Within HSE06, Si4CGe3 [P-4m2] is found to have a volume of 18 Å³/atom.